Simulation summary

| formula | symmetry | method | states at the Fermi level [per eV per atom] |
|---|---|---|---|
| Zn2Y2Te | #166 | r2SCAN | 0.77 |
| HfTi2NiPd3As4 | Pm | r2SCAN | 0.21 |
| BiZnPd14 | #123 | r2SCAN | 1.05 |
| AuPt3B | #12 | r2SCAN | 0.31 |
| SnIr2Sr2 | #15 | r2SCAN | 0.19 |
| Ni5MgSc6 | #65 | r2SCAN | 0.66 |
| Al12AuSc4 | #229 | r2SCAN | 0.34 |
| NiMn2N | #194 | r2SCAN | 0.49 |
| Zn5MgSc6 | #71 | r2SCAN | 0.77 |
| one-dimensional long-period superstructure Cu3Pd | #123 | r2SCAN | 0.26 |
| ScFeRhIr | F-43m | r2SCAN | 0.36 |
| Sc2FeRu4RhB2 | P4/mbm | r2SCAN | 0.67 |